Calculated properties

Compound  Symmetry  System  Method  Result
beta-LiPb  Pm-3m  -  PET-OMat, on slabs that it relaxed and DFT didn't  weighted surface energy of the Wulff shape (slabs relaxed by MLIP only) 0.41 J/m2; area fraction of the dominant facet family in the Wulff shape (slabs relaxed by MLIP only) 78 %; flatness of the Wulff polyhedron from surface slabs optimised solely by an ML potential 1; equilibrium crystal shape (ECS) elongation from MLIP-only slab relaxations 1; Wulff shape sphericity from slabs relaxed only with a machine-learned potential 0.94
U2PtC2  I4/mmm  face: (0 0 1)  PET-OMat, on slabs that it relaxed and DFT didn't  weighted surface energy of the Wulff shape (slabs relaxed by MLIP only) 1.39 J/m2; area fraction of the dominant facet family in the Wulff shape (slabs relaxed by MLIP only) 49 %; flatness of the Wulff polyhedron from surface slabs optimised solely by an ML potential 1; equilibrium crystal shape (ECS) elongation from MLIP-only slab relaxations 1.34; Wulff shape sphericity from slabs relaxed only with a machine-learned potential 0.91; {001} facet fraction in the Wulff construction (MLIP-relaxed slabs, no DFT relaxation) 9 %
NpSbTe  P4/nmm  face: (0 0 1)  PET-OMat, on slabs that it relaxed and DFT didn't  weighted surface energy of the Wulff shape (slabs relaxed by MLIP only) 0.45 J/m2; area fraction of the dominant facet family in the Wulff shape (slabs relaxed by MLIP only) 42 %; flatness of the Wulff polyhedron from surface slabs optimised solely by an ML potential 1.83; equilibrium crystal shape (ECS) elongation from MLIP-only slab relaxations 1; Wulff shape sphericity from slabs relaxed only with a machine-learned potential 0.86; {001} facet fraction in the Wulff construction (MLIP-relaxed slabs, no DFT relaxation) 42 %
gadolinium cuprate  I4/mmm  -  PET-OMat, on slabs that it relaxed and DFT didn't  weighted surface energy of the Wulff shape (slabs relaxed by MLIP only) 0.89 J/m2; area fraction of the dominant facet family in the Wulff shape (slabs relaxed by MLIP only) 40 %; flatness of the Wulff polyhedron from surface slabs optimised solely by an ML potential 1.35; equilibrium crystal shape (ECS) elongation from MLIP-only slab relaxations 1; Wulff shape sphericity from slabs relaxed only with a machine-learned potential 0.91
chalcopyrite copper aluminum disulfide  I-42d  -  PET-OMat, on slabs that it relaxed and DFT didn't  weighted surface energy of the Wulff shape (slabs relaxed by MLIP only) 0.49 J/m2; area fraction of the dominant facet family in the Wulff shape (slabs relaxed by MLIP only) 57 %; flatness of the Wulff polyhedron from surface slabs optimised solely by an ML potential 1; equilibrium crystal shape (ECS) elongation from MLIP-only slab relaxations 1.32; Wulff shape sphericity from slabs relaxed only with a machine-learned potential 0.91